MACE-MPA-0+D3(BJ) (machine-learned potential) run on half-Heusler TiPtGe, Ir_Ge, 1 out of 8 finished: energy of substitution = 2.57 eV
DFT-LDA run on Si5C [P-4m2], V_Si^{0} (site 3 of 6), 48-site supercell (remark: doubtful) finished: D(E) averaged from about 0.4 eV below to about 0.4 eV above EF = 0.142 states/eV per atom